Simulation summary

Compound  Symmetry  Case  Method  Remark  Result
CuZrF6  P-1, no. 2  -  PBE0-1/3  -  calculated bandgap 7.02 eV
OsTe2Br12  C2/m, no. 12  -  r²SCAN  doubtful: it includes the strain energy of another functional's geometry  heat of formation -0.49 eV atom⁻¹
Cu4MgSn  C2/m, no. 12  -  r²SCAN  -  crystal density 7.660 g cm⁻³; mean nearest-neighbour (NN) spacing 2.582 Å; unit-cell edge length a 9.008 Å; unit cell dimension b 3.385 Å; unit-cell edge length c 5.959 Å; lattice angle β of the conventional cell 108.6 °
Ti2V4Pd3  Fmm2  +4.5% shear strain between [010] and [001]  HSE  -  calculated bandgap 0.00 eV
MnFe2Pt2Ni5  P4mm, no. 99  -  GGA-PBEsol  -  mean density of states in a window of roughly ±0.2 eV centred on EF 1.295 states/eV per atom; spin polarisation near the Fermi level -34.45 %; largest local magnetic moment (spin contribution) 3.036 Bohr magnetons
NbIr3Al2  P4/mmm, no. 123  -  SG4  -  cell volume per atom 14.1 Å^3/atom
LiAgMoO4  I-4, no. 82  -  HSE  -  calculated lowest direct bandgap 4.458 eV
CsNdO2  R-3m, no. 166  -  SevenNet-l3i5 (machine-learned potential)  -  frequency of the lowest Γ-point optical mode (negative values denote imaginary frequencies) 44.92 cm⁻¹
W2Mo2S2Te5Se  Cm  +1.5% biaxial strain in the (001) plane  CHGNet 0.3.0+D3(BJ) (machine-learned potential)  -  ΔE vs. the undeformed cell 3.519 meV/atom; mean biaxial stress (tension positive) 1.651 GPa
TiAu  Pm-3m  on the lattice of WAu  r²SCAN  -  calculated bandgap 0.00 eV
Sn6SiO8  F-43m, no. 216  -  GGA-PBEsol  -  electron effective mass 0.45 m0
NbW2  Fd-3m, no. 227  -  GGA-PBEsol  -  cell volume per atom 17.1 Å^3/atom